With rev-vdW-DF2, we obtain for subsurface interstitial N under the Mo(110) surface (the most weakly bound atom of an adsorbed layer of 10.7 N atoms/nm² (6 per cell), with the others left on the surface, most stable site 2.15 to 4.3 Å deep) (remark: a whole plane shifted sideways, so it may depend on the slab's size) a largest displacement of a host atom (in the cell, from all its N atoms together) of 0.92 Å and a strain energy of the host lattice (in the cell, from all its N atoms together) of 4.15 eV.

Calculations on atomic hydrogen adsorbed on the aluminum-terminated (110) surface of Al$_3$Ta (H at its most stable site, 1.4 atoms/nm²) with rev-vdW-DF2 yield a largest displacement of a host atom of 0.09 Å and a strain energy of the host lattice of 0.06 eV.

With rev-vdW-DF2, we obtain for subsurface interstitial N under the Ir(111) surface (the most weakly bound atom of an adsorbed layer of 10.3 N atoms/nm² (6 per cell), with the others left on the surface, most stable site up to 2.15 Å deep) a largest displacement of a host atom (in the cell, from all its N atoms together) of 0.72 Å and a strain energy of the host lattice (in the cell, from all its N atoms together) of 2.82 eV.

With rev-vdW-DF2, we obtain for interstitial P in the subsurface of Al-terminated θ-CuAl$_2$(001) (1.4 P atoms/nm², lowest-energy site 2.15–4.3 Å below the surface) (remark: a whole plane shifted sideways, so it may depend on the slab's size; metastable, as a structure with a displaced host atom lies lower) a largest displacement of a host atom of 1.40 Å and a strain energy of the host lattice of 2.21 eV.

With rev-vdW-DF2, we obtain for an adsorbed P atom on CoAl(110) with mixed Al–Co termination (P at its most stable site, 1.5 atoms/nm²) a largest displacement of a host atom of 0.09 Å and a strain energy of the host lattice of 0.12 eV.

With rev-vdW-DF2, we obtain for Al/Ni-terminated NiAl(110) with N in a subsurface interstitial position (N areal density 1.4 nm⁻², energetically preferred site in the top 2.15 Å of the solid) a largest displacement of a host atom of 0.59 Å and a strain energy of the host lattice of 0.92 eV.

With rev-vdW-DF2, we obtain for the F in-diffusion saddle point for the Si termination of CoSi$_2$(111) (the most weakly bound atom of an adsorbed layer of 4.0 F atoms/nm² (2 per cell), with the others left on the surface, between its most stable site up to 2.58 Å deep and that 2.58 to 5.16 Å deep) (remark: a whole plane shifted sideways, so it may depend on the slab's size; the saddle leads to a state with a displaced host atom) a largest displacement of a host atom (in the cell, from all its F atoms together) of 0.97 Å and a strain energy of the host lattice (in the cell, from all its F atoms together) of 3.04 eV.

Calculations on the TS geometry for migration of atomic hydrogen into Pd(111) (1.7 × 10¹⁴ H atoms/cm², between the preferred subsurface site in the top 2.15 Å and the preferred site 2.15–4.3 Å deep) with rev-vdW-DF2 yield a largest displacement of a host atom of 0.10 Å and a strain energy of the host lattice of 0.16 eV.

Calculations on H absorbed interstitially just under the (111) surface of Cu (weakest-bound of 8 H_ads per cell (15.8 nm⁻²) taken to its lowest-energy site with depth between 2.15 and 4.3 Å, the rest remaining H_ads) with rev-vdW-DF2 yield a largest displacement of a host atom (in the cell, from all its H atoms together) of 0.23 Å and a strain energy of the host lattice (in the cell, from all its H atoms together) of 0.31 eV.

With rev-vdW-DF2, we obtain for N absorbed interstitially just under the (111) surface of Pt (2 N adatoms per cell (4.2 nm⁻²), the most weakly bound one moved to its preferred subsurface site no deeper than 2.15 Å while the rest remain adsorbed) a largest displacement of a host atom (in the cell, from all its N atoms together) of 0.31 Å and a strain energy of the host lattice (in the cell, from all its N atoms together) of 1.03 eV.

With rev-vdW-DF2, we obtain for subsurface F interstitial at the Si-terminated TaSi$_2$(10$\bar{1}$2) surface (F areal density 1.0 nm⁻², energetically preferred site in the top 2.15 Å of the solid) (remark: a host atom moved far off its site) a largest displacement of a host atom of 1.20 Å and a strain energy of the host lattice of 1.69 eV.

Calculations on the TS geometry for migration of atomic carbon into Ru(0001) (1.7 × 10¹⁴ C atoms/cm², between the preferred subsurface site in the top 2.15 Å and the preferred site 2.15–4.3 Å deep) with rev-vdW-DF2 yield a largest displacement of a host atom of 0.26 Å and a strain energy of the host lattice of 1.78 eV.

Calculations on the Cl in-diffusion saddle point for the Al termination of RuAl(100) (between the most stable adsorbed and absorbed (≤ 2.15 Å deep) states of Cl, at 1.4 atoms/nm²) with rev-vdW-DF2 (remark: the saddle leads to a state with a displaced host atom) yield a largest displacement of a host atom of 2.63 Å and a strain energy of the host lattice of 5.73 eV.

Calculations on subsurface interstitial C under the Ru/Si-terminated CsCl-type RuSi(110) surface (1.4 C atoms/nm², lowest-energy site 2.15–4.3 Å below the surface) with rev-vdW-DF2 yield a largest displacement of a host atom of 0.43 Å and a strain energy of the host lattice of 1.34 eV.

Calculations on the TS geometry for migration of atomic nitrogen into W(110) (the most weakly bound atom of an adsorbed layer of 5.3 N atoms/nm² (3 per cell), with the others left on the surface, between its most stable site up to 2.15 Å deep and that 2.15 to 4.3 Å deep) with rev-vdW-DF2 yield a largest displacement of a host atom (in the cell, from all its N atoms together) of 0.28 Å and a strain energy of the host lattice (in the cell, from all its N atoms together) of 2.10 eV.

Calculations on the transition state for diffusion of O into the Si-terminated C54-TiSi2(111) surface (axes a < b < c, the most weakly bound atom of an adsorbed layer of 4.4 O atoms/nm² (3 per cell), with the others left on the surface, between its most stable site up to 2.15 Å deep and that 2.15 to 4.3 Å deep) with rev-vdW-DF2 (remark: the clean surface is partly reconstructed) yield a largest displacement of a host atom (in the cell, from all its O atoms together) of 1.09 Å and a strain energy of the host lattice (in the cell, from all its O atoms together) of 2.55 eV.

Calculations on the transition state for diffusion of B into the Ta(110) surface (1.6 B atoms/nm², between its most stable site on the surface and that up to 2.15 Å deep) with rev-vdW-DF2 yield a largest displacement of a host atom of 0.43 Å and a strain energy of the host lattice of 1.20 eV.

Calculations on Co/Si-terminated CoSi(100) with B in a subsurface interstitial position (1.3 B atoms/nm², lowest-energy site 2.15–4.3 Å below the surface) with rev-vdW-DF2 (remark: metastable, as a structure with a displaced host atom lies lower) yield a largest displacement of a host atom of 0.38 Å and a strain energy of the host lattice of 1.65 eV.

With rev-vdW-DF2, we obtain for subsurface interstitial H under the ferromagnetic Ni(111) surface (2.1 H atoms/nm², lowest-energy site 2.15–4.3 Å below the surface) a largest displacement of a host atom of 0.05 Å and a strain energy of the host lattice of 0.07 eV.

With rev-vdW-DF2, we obtain for Al/Ir-terminated IrAl(110) with F in a subsurface interstitial position (F areal density 2.0 nm⁻², energetically preferred site in the top 2.15 Å of the solid) (remark: a whole plane shifted sideways, so it may depend on the slab's size) a largest displacement of a host atom of 0.61 Å and a strain energy of the host lattice of 2.07 eV.

Calculations on the TS geometry for migration of atomic hydrogen into Rh(110) (between the most stable adsorbed and absorbed (≤ 2.15 Å deep) states of H, at 1.6 atoms/nm²) with rev-vdW-DF2 yield a largest displacement of a host atom of 0.19 Å and a strain energy of the host lattice of 0.32 eV.

Calculations on subsurface interstitial H under the Si-terminated IrSi(011) surface (axes b < a < c, 1.3 H atoms/nm², most stable site up to 2.15 Å deep) with rev-vdW-DF2 yield a largest displacement of a host atom of 0.22 Å and a strain energy of the host lattice of 0.14 eV.

With rev-vdW-DF2, we obtain for the transition state for diffusion of O into the ferromagnetic Co(0001) surface (between the most stable adsorbed and absorbed (≤ 2.15 Å deep) states of O, at 2.1 atoms/nm²) a largest displacement of a host atom of 0.33 Å and a strain energy of the host lattice of 1.36 eV.

With rev-vdW-DF2, we obtain for Al/Rh-terminated RhAl(110) with H in a subsurface interstitial position (8 H adatoms per cell (10.6 nm⁻²), the most weakly bound one moved to its preferred subsurface site no deeper than 2.15 Å while the rest remain adsorbed) a largest displacement of a host atom (in the cell, from all its H atoms together) of 0.20 Å and a strain energy of the host lattice (in the cell, from all its H atoms together) of 0.57 eV.

With rev-vdW-DF2, we obtain for the TS geometry for migration of atomic sulfur into Al(111) (between the most stable adsorbed and absorbed (≤ 2.15 Å deep) states of S, at 2.0 atoms/nm²) a largest displacement of a host atom of 1.66 Å and a strain energy of the host lattice of 1.42 eV.

Calculations on an adsorbed N atom on Al$_3$Sc(111) with mixed Al–Sc termination (least strongly bound atom of the N adlayer (4.6 nm⁻², 4 per cell), lowest-energy site, other adatoms remaining on the surface) with rev-vdW-DF2 yield a largest displacement of a host atom (in the cell, from all its N atoms together) of 0.65 Å and a strain energy of the host lattice (in the cell, from all its N atoms together) of 1.23 eV.